Calculated properties

## Nb7 Ta1 [P4/mmm], in the TaW7 lattice
DFT-LDA results
density of states within about 0.2 eV of the Fermi level: 1.359 states/eV per atom

## NbVIr2O8 [Immm]
DFT (PBEsol) results
net magnetic moment: 0.07 μB/atom

## As5 Ga4 In1 [I-4m2]
SOGGA11-X results
calculated band gap: 2.46 eV
experiment: Ga0.8In0.2As (alloy, F-43m): band gap = 1.13 eV (film, 300 K, direct; epitaxial single crystal on (100) GaAs, n = 1e17-1e18 cm-3, electroreflectance)

## Cu1 Pt1 W1 [P4/nmm], (110) biaxial strain, ε = +1%
MACE-MPA-0 (machine-learned potential) results
volume: 14.8 Å³/atom

## Mo1 Nb1 P4 Ta2 [Pmm2]
MACE-MPA-0 (machine-learned potential) results
remark: without LO-TO splitting
highest zone-center phonon frequency: 263 cm-1

## Mg3Cd3Se2Te4 [P3m1], +1% biaxial strain in the (0001) plane, other dimensions held
DFT (PBEsol) results
energy relative to the unstrained cell: 1.823 meV/atom
mean in-plane stress, positive in tension: 0.914 GPa

## Al2 As1 Sb1 [I-42d]
MACE-MPA-0 (machine-learned potential) results
volume: 26.3 Å³/atom

## Ba1 Ni1 Zn2 [R3m]
HSE06 hybrid DFT results
density of states within about 0.2 eV of the Fermi level: 0.546 states/eV per atom
mean Fermi velocity: 5.439 10⁵ m/s

## Ge1 Nb1 Ni1 [P63mc]
DFT (PBEsol) results
remark: without LO-TO splitting
highest zone-center phonon frequency: 275 cm-1

## Cs1 Na1 Sb2 Sn2 [P-3m1]
HSE06 hybrid DFT results
remark: without LO-TO splitting
highest zone-center phonon frequency: 141 cm-1

## Al4 As1 N1 P2 [P-4m2]
DFT (PBEsol) results
formation energy: -0.57 eV/atom

## Cd2 Cs2 S1 Se2 [C2/m]
DFT (PBEsol) results
formation energy: -0.91 eV/atom

## Cu1 La1 Mg1 P2 [P3m1], (11-20) biaxial strain, ε = -1.6%
r2SCAN+SOC results
volume: 20.2 Å³/atom

## Ag1 Au1 [R-3m]
DFT (PBEsol) results
density of states within about 0.2 eV of the Fermi level: 0.272 states/eV per atom
mean Fermi velocity: 13.43 10⁵ m/s
shear modulus (Hill average): 33.07 GPa
Young's modulus (Hill average): 92.33 GPa
Poisson's ratio (Hill average): 0.396
longitudinal speed of sound in a polycrystal: 3.569 km/s

## tetragonal TaNi3, (100) biaxial strain, ε = -1.2%
DFT (PBEsol) results
density of states within about 0.2 eV of the Fermi level: 0.377 states/eV per atom
mean Fermi velocity: 4.383 10⁵ m/s
energy relative to the unstrained cell: 3.378 meV/atom
mean in-plane stress, positive in tension: -3.851 GPa

## In2BiSb [P4mm]
HSE06 hybrid DFT results
volume: 29.8 Å³/atom

## TiSi4C5 [P3m1]
SCAN+rVV10 results
hole mass (harmonic mean over directions): 0.708 m_e

## Co6 Sc3 Ti1 Zr2 [Cmmm]
DFT (PBEsol) results
energy of mixing from ScTiCo2 and ScZrCo2 in the P4/mmm structure: 9.268 meV/atom
Poisson's ratio (Hill average): 0.310
longitudinal speed of sound in a polycrystal: 5.647 km/s
transverse speed of sound in a polycrystal: 2.964 km/s
elastic Debye temperature: 402.8 K

## Hf2 N1 Zn1 [P63/mmc]
rev-vdW-DF2 results
volume: 15.5 Å³/atom

## LiMgSeI [R3m]
evGW0@r2SCAN results
calculated smallest direct gap: 5.226 eV

## In1 Lu3 S6 [R3], in the Y3InS6 lattice
DFT (PBEsol) results
static dielectric constant: 20.1

## Al1 O4 Ta1 [C2/m], in the GaTaO4 lattice
r2SCAN meta-GGA results
mean distance to the nearest neighbour: 1.893 Å
mean distance from the Al site to its 6 nearest neighbours: 1.958 Å

## Co1 Cr1 Cu2 O4 [C2/m]
HISS results
remark: doubtful
hole mass (harmonic mean over directions): 5.654 m_e

## Cd1 Ru2 V1 [Fm-3m], at a pressure of 10 GPa
HSE06 hybrid DFT results
density of states within about 0.2 eV of the Fermi level: 0.696 states/eV per atom
mean Fermi velocity: 3.946 10⁵ m/s

## Cu7 Ru1 [P4/mmm]
DFT (PBEsol) results
phonon-limited resistivity at 300 K: 20.4 μΩ cm

## Al6 Ga4 Ta1 Zr1 [I-42m]
vdW-DF-cx results
density of states within about 0.4 eV of the Fermi level: 0.404 states/eV per atom

## InGaAs2 [Cm]
DFT (PBEsol) results
remark: without LO-TO splitting
highest zone-center phonon frequency: 247 cm-1

## Zr7TiN4 [Imm2]
DFT-LDA results
remark: doubtful: it includes the strain energy of another functional's geometry
energy of mixing from Zr2N and Ti2N in the P42/mnm structure: 26.57 meV/atom

## Cs2 F4 V1 [I4/mmm]
HSE12 results
calculated band gap: 4.20 eV

## Ag1 Cl6 Ge1 Tl1 [P312]
HSE06 hybrid DFT results
calculated band gap: 2.85 eV

## Al1 Nb1 Ti1 [P63/mmc], applied [11-20]–[1-100] shear of +2.4%
HSE06 hybrid DFT results
density of states within about 0.2 eV of the Fermi level: 0.290 states/eV per atom
energy relative to the unstrained cell: 2.780 meV/atom
shear stress: 2.272 GPa

## Ba3La [P-6m2]
r2SCAN meta-GGA results
phonon-limited resistivity at 300 K: 124.2 μΩ cm